* BeHgCdTe3 (beryllium mercury cadmium telluride) (Imm2, no. 44): DFT-LDA (remark: doubtful: it includes the strain energy of another functional's geometry) E_f -0.23 eV atom⁻¹
* RuNi3Si2 (ruthenium nickel silicide) (P4mm, no. 99): r2SCAN meta-GGA (ρλ)_c 18.60 10⁻¹⁶ Ω m²
* NiZnTe (nickel zinc telluride) (F-43m, no. 216): WC minimum optical phonon frequency ω_min at the Γ point (imaginary modes negative) 138.3 cm-1
* Ba3MoO6 (barium molybdenum oxide) (R-3, no. 148): MS1 calculated E_gap 2.84 eV
* Cd6SSe4Te (P3m1, no. 156): r2SCAN+rVV10 average electron effective mass 0.10 m₀
* BaPtAs2O8 (C2/m, no. 12): DFT (PBEsol) calculated E_g^dir 1.697 eV
* ZrGa2 (P6/mmm): r2SCAN meta-GGA (remark: doubtful) mean Fermi speed 4.832 10⁵ m/s
* InAl2P2As (I-4m2, no. 119), ε_biax = -1.5% in the (110) plane: GW (G₀W₀@r2SCAN) calculated E_g^dir 2.450 eV
* AlAsGeSe (P3m1, no. 156): optB88-vdW bulk modulus B 32 GPa
* Cu-Ir compound Cu3Ir (I4/mmm, no. 139): HSEsol density of states within about 0.2 eV of the Fermi energy 0.253 states/eV per atom, mean Fermi speed 3.215 10⁵ m/s
* Ga2TeS (P-3m1): HSE06+D3 (remark: without LO-TO splitting) ω_max(Γ) 319 cm-1
* ordered WSe0.5S0.5Te (Pm, no. 6): rVV10 E_f -0.27 eV atom⁻¹
* La3P2Te (Immm, no. 71): DFT (PBEsol) density of states within about 0.2 eV of the Fermi energy 0.326 states/eV per atom, Hill shear modulus 40.51 GPa, E_Hill 102.5 GPa, isotropic Poisson ratio (VRH) 0.265, longitudinal wave velocity of the polycrystalline aggregate 4.648 km s⁻¹, transverse wave speed c_T in a polycrystalline solid 2.628 km s⁻¹
* Nb2SiC (P63/mmc): rVV10 E_f -0.52 eV atom⁻¹
* ordered In0.4Al0.6As0.4Sb0.6 (Imm2, no. 44): DFT-LDA directionally averaged hole effective mass (harmonic mean) 0.087 m₀
* NiCN2 (R-3m, no. 166), -4.5% biaxial strain in (0001), no Poisson relaxation: evGW0@r2SCAN calculated E_gap 3.02 eV
* ordered Al0.6In0.4P0.8Sb0.2 (P1, no. 1): DFT (PBEsol) Vickers hardness (empirical model) 5.495 GPa, longitudinal wave velocity of the polycrystalline aggregate 5.555 km s⁻¹, transverse wave speed c_T in a polycrystalline solid 3.062 km s⁻¹, θ_D from elastic constants 353.2 K
* Pd-Zn-Ga-Sn compound Pd4Zn2GaSn (P4/mmm, no. 123): HSE06 hybrid DFT calculated E_gap 0.00 eV
* HgGeS (P3m1, no. 156), ε_biax = -2.4% in the (0001) plane: BEEF-vdW elastic strain energy 6.306 meV/atom, mean in-plane stress σ_∥ (positive = tensile) -1.395 GPa
* Li2BaSe2 (lithium barium selenide) (P-3m1, no. 164), in the Li2SrSe2 lattice: HSE06 hybrid DFT calculated E_gap 3.33 eV
* Sc3InS (scandium indium sulfide) (Pm-3m, no. 221): PET-MAD-S 1.6 (machine-learned potential) Hill shear modulus 41.19 GPa, E_Hill 105.7 GPa, C11 180.3 GPa, C12 31.58 GPa, C44 27.13 GPa, isotropic Poisson ratio (VRH) 0.283
* CaAuAs (calcium gold arsenide) (P-6m2, no. 187), +4.5% uniaxial deformation along [1-100]: PET-MAD-S 1.6 (machine-learned potential) (remark: without LO-TO splitting) ω_max(Γ) 158 cm-1
* ZrPtGa5 (P4/mmm): DFT (PBEsol) lattice constant a 4.264 Å, c-axis lattice parameter 6.581 Å, calculated density 8.812 g/cm^3, avg. NN distance r_NN 2.636 Å
* TaNiSi (tantalum nickel silicide) (F-43m, no. 216): LAK density of states within about 0.2 eV of the Fermi energy 0.659 states/eV per atom, mean Fermi speed 4.056 10⁵ m/s